LDA run on Nb3WPt4Si4 (Pm, no. 6) (remark: doubtful: it includes the strain energy of another functional's geometry) finished: formation energy = -0.72 eV per atom
GGA-PBEsol run on Mo3Co3Cu (R3m, no. 160), under 4 GPa finished: change in volume = -1.684 %
PBEsol+DMFT run on Ba3Nb2SnO9 (P-3m1, no. 164), +2% equibiaxial strain in (10-10) finished: largest lasting moment of a d shell in the paramagnet = 0.416 μB, largest instantaneous moment of a d shell = 1.506 μB, mass enhancement of the quasiparticles = 1.443
HSE run on NiFe (P42/mmc, no. 131), relaxed from Pmmm finished: density of states within about 0.2 eV of the Fermi level = 0.301 states/eV per atom, spin polarisation near the Fermi level = -46.43 %, largest spin moment on one atom = 3.299 μB; vs expt.: Fe0.5Ni0.5 (alloy, Fm-3m): ordered moment 2.6 μB (for Fe, neutron diffraction and magnetometry)
rVV10 run on carbon dioxide (R-3c, no. 167), under 2 GPa finished: electron effective mass = 0.72 electron masses
BEEF-vdW run on CaCo3V4O12 (Im-3) finished: largest spin moment on one atom = 1.515 μB
LDA run on Mg5MnPt6 (Immm) (remark: not the ground state; doubtful: it includes the strain energy of another functional's geometry) finished: formation energy = -0.72 eV per atom
GGA-PBEsol run on PbGe2Si5 (Pmm2, no. 25), under 8 GPa finished: reflectance at 589 nm = 45.82 %, refractive index at 193 nm = 0.820, extinction coefficient at 193 nm = 2.717
GGA-PBEsol run on Pb2CdSnS4 (P4mm, no. 99) (remark: without LO-TO splitting) finished: highest zone-center phonon = 257 cm⁻¹
vdW-DF2 run on TiSn2S6 (P-31m, no. 162) finished: formation energy = -0.70 eV per atom
LDA run on Na2LiWO3H3 (R3, no. 146) (remark: doubtful: it includes the strain energy of another functional's geometry) finished: formation energy = -1.46 eV per atom
GGA-PBEsol run on InSbP2O8 (C2/m, no. 12) (remark: doubtful: two programs disagree under PBEsol) finished: theoretical smallest direct gap = 1.938 eV
GGA-PBEsol run on CaCdOS (P63mc), +1% uniaxial strain along [0001] finished: electron effective mass = 0.25 electron masses
HSE run on V4Nb2MoWS16 (Amm2, no. 38) (remark: doubtful: it includes the strain energy of another functional's geometry) finished: formation energy = -1.01 eV per atom
vdW-DF-cx run on LuIn2BiTe4 (P2/m, no. 10) finished: lowest optical phonon at the zone centre (negative if imaginary) = 27.87 cm⁻¹
PET-OMat-S (machine-learned potential) run on In3Al2GaN5P (Cm) (remark: without LO-TO splitting) finished: highest zone-center phonon = 642 cm⁻¹
r²SCAN run on Ga3B4As4Sb3 (R3m) finished: density = 5.612 g/cm³, mean distance to the nearest neighbour = 2.224 Å, lattice constant a = 3.312 Å, lattice constant c = 85.73 Å, mean distance from the B site to its 4 nearest neighbours = 2.089 Å
r²SCAN run on Pt5Au (P4/mmm, no. 123) finished: density = 20.74 g/cm³, mean distance to the nearest neighbour = 2.780 Å, lattice constant a = 2.801 Å, lattice constant c = 11.96 Å, mean distance from the Au site to its 12 nearest neighbours = 2.852 Å
PET-OMat-S (machine-learned potential) run on LaNiO3 (Imma), -1.5% biaxial strain in the (001) plane finished: energy relative to the unstrained cell = 4.112 meV/atom, mean in-plane stress, positive in tension = -3.868 GPa
SevenNet-l3i5 (machine-learned potential) run on Zn3CdHgSeTe4 (Pm), -1.5% uniaxial strain along [010] finished: energy relative to the unstrained cell = 0.896 meV/atom, uniaxial stress, positive in tension = -0.614 GPa
N12 run on Ti2PtAl3 (Cmmm, no. 65) finished: density of states within about 0.2 eV of the Fermi level = 0.706 states/eV per atom
GGA-PBEsol run on MnCo7 (Fm-3m, no. 225) (remark: doubtful) finished: magnetic moment = 1.62 μB per atom
RPA@PBEsol run on FePd5 (R32, no. 155) (remark: doubtful: it includes the strain energy of another functional's geometry) finished: formation energy = -0.13 eV per atom
GGA-PBEsol run on Sc3As2Bi (P63/mmc, no. 194), fixed Sc3P2Bi cell finished: density of states within about 0.4 eV of the Fermi level = 0.357 states/eV per atom
rVV10 run on C7H4I2Se (P21/m, no. 11), fixed C7H4Br2Se cell (remark: doubtful) finished: hole mass (harmonic mean over directions) = 1.134 m_e
LAK run on A15 Ti3Pt finished: density of states within about 0.2 eV of the Fermi level = 1.219 states/eV per atom
r²SCAN run on In4AlN5 (Cm) finished: electron effective mass = 0.07 electron masses
rSCAN run on In4B2As5Sb (P3m1, no. 156) (remark: doubtful: it includes the strain energy of another functional's geometry) finished: formation energy = 0.10 eV per atom
r²SCAN run on LiSb3O4Br2 (Amm2, no. 38), +1% equibiaxial strain in (100) finished: electron effective mass = 0.56 electron masses
GGA-PBEsol run on Mg2Cd3InCu2 (C222, no. 21), fixed Mg2Cd3AgCu2 cell (remark: doubtful) finished: density of states within about 0.2 eV of the Fermi level = 0.371 states/eV per atom
GGA-PBEsol run on PbSrCrSnO6 (F-43m) finished: formation energy = -1.95 eV per atom
MACE-MPA-0 (machine-learned potential) run on Mg5AgIn (P4/mmm, no. 123) finished: formation energy = -0.10 eV per atom